DFT results

| Crystal | Case | Method | Remark | Silicon segregation energy ΔE_seg (zero at the film center, negative = more stable) [eV per Si] |
|---|---|---|---|---|
| a free-standing (-111) film of 6 cation layers cut from monoclinic (P21/c) Hf0.5Zr0.5O2 | Hf and Zr in alternate planes, with 2 H2O taken up on each face, doped with 1 Si for Hf per 44 Å² cell, dopants in the second cation layer at the face with the higher vacuum level before doping | one-shot HSE06 on r2SCAN+rVV10 orbitals and geometries | the same calculation in r2SCAN+rVV10 missed its lab check | -0.387 |